[DFT (PBEsol)] ZrWNb2 (space group Fm-3m): lowest optical phonon at the zone centre (negative if imaginary) = 144.1 cm⁻¹, electrons' mean free path at 300 K = 2.363 nm
[MVS] K2HgSnSe4 (space group I-42m), at 1 GPa: theoretical band gap = 2.59 eV [measured: K2HgSnSe4 (tetragonal) at ambient pressure: band gap 2.01 eV]
[DFT (r2SCAN)] ordered Sr₀.₇₅Ca₀.₂₅S (space group Cmmm): formation energy = -2.47 eV/atom
[SevenNet-l3i5+D3(BJ) (machine-learned potential)] Al1 C1 Lu1 O1 (space group R3̄m): shear modulus (Hill average) = 104.8 GPa, Young's modulus (Hill average) = 263.8 GPa, elastic constant C11 = 325.1 GPa, elastic constant C12 = 97.04 GPa, elastic constant C13 = 121.6 GPa, elastic constant C33 = 313.6 GPa
[DFT-LDA] SrAgAsO4 (space group Cmcm) (remark: doubtful: it includes the strain energy of another functional's geometry): formation energy = -1.88 eV/atom
[DFT (PBEsol)] indium sulfide (In₂S₃) (space group R3̄c): lowest optical phonon at the zone centre (negative if imaginary) = 62.05 cm⁻¹, mean lattice thermal conductivity at 300 K = 3.703 W/(m K), lattice thermal conductivity across the c axis at 300 K = 3.443 W/(m K), lattice thermal conductivity along the c axis at 300 K = 4.224 W/(m K), mean lattice thermal conductivity at 300 K with a single isotope of each element = 3.708 W/(m K)
[DFT (PBEsol)] In1 Rh1 Sc4 (space group P4/mmm): transverse speed of sound in a polycrystal = 2.218 km/s, elastic Debye temperature = 270.1 K
[PET-OMAD-S (machine-learned potential)] CrB-type VB (space group Cmcm), -1.6% uniaxial strain along [010]: lowest optical phonon at the zone centre (negative if imaginary) = 285.1 cm⁻¹
[PET-MAD-S 1.6 (machine-learned potential)] Ag1 Cu2 Y3 (space group P4/mmm): bulk modulus = 69 GPa
[MS0] Ba3 O1 Se2 (space group P3̄m1): formation energy = -2.30 eV/atom
[DFT-LDA] Cd2Zn2Se3Te (space group R3m): volume = 26.0 Å³/atom
[DFT (PBEsol)] ordered W₁.₅Mo₁.₅AlC₂ (space group P3̄m1): lowest optical phonon at the zone centre (negative if imaginary) = 42.69 cm⁻¹
[DFT (PBEsol)] In1 La1 Zn4 (space group Cmmm), lattice parameters set to LaCu₄In values: density of states within about 0.2 eV of the Fermi level = 0.277 states/eV per atom, Drude plasma energy (mean over directions) = 4.236 eV, resistivity times mean free path, ρλ (mean over directions) = 19.70 10⁻¹⁶ Ω m²
[PET-OMat-S (machine-learned potential)] Al2 In1 N1 P2 (space group P3m1), at p = 4 GPa: volume = 18.3 Å³/atom
[DFT (r2SCAN)] Ti2WAl3 (space group R-3m): resistivity at 300 K = 39.1 μΩ cm
[r²SCAN+D3(BJ)] Nb1 Pt1 S6 Sn1 (space group P3m1) (remark: without LO-TO splitting): highest zone-center phonon = 384 cm-1
[DFT (r2SCAN)] MgCdZn3Se5 (space group R3m): formation energy = -0.93 eV/atom
[DFT (r2SCAN)] Ag1 As1 Cu2 Te4 (space group I4̄2m), biaxially strained by +1.6% in the (001) plane, cell otherwise fixed: lowest optical phonon at the zone centre (negative if imaginary) = 38.01 cm⁻¹
[MACE-MPA-0 (machine-learned potential)] ordered SnS₀.₇₅Se₀.₂₅ (space group P4/mmm): volume = 25.8 Å³/atom
[DFT (PBEsol)] ordered Ge₀.₃₇₅Si₀.₆₂₅ (space group R3m) (remark: without LO-TO splitting): highest zone-center phonon = 482 cm-1
[DFT (r2SCAN)] HfTiWPd (space group P4mm), on the lattice of HfTiNbPd: resistivity from phonons at 300 K (in the basal plane) = 17.37 μΩ cm, resistivity from phonons at 300 K (along c) = 31.66 μΩ cm, electron-phonon coupling constant λ = 0.406, electrons' mean free path at 300 K = 6.859 nm
[SevenNet-0 (machine-learned potential)] Ag2BiAsO6 (space group C2): volume = 14.6 Å³/atom
[rVV10] I4 Li1 Y1 (space group P2/m): theoretical band gap = 1.91 eV
[DFT (r2SCAN)] ordered In₀.₅Ga₀.₅S (space group Pmn2₁), ε_[010] = -0.8%, uniaxial (remark: without LO-TO splitting): highest zone-center phonon = 374 cm-1